Calculated properties

crystal & space group & functional & result \\
\hline
ScPdAcTe$_3$ & P2$_1$/m & r2SCAN+rVV10 & density of electronic states at ε$_F$ 0.044 per eV per atom \\
CrSiS$_3$ & R$\bar{3}$ & DFT-HSE06 & computed band-gap energy 2.49 eV \\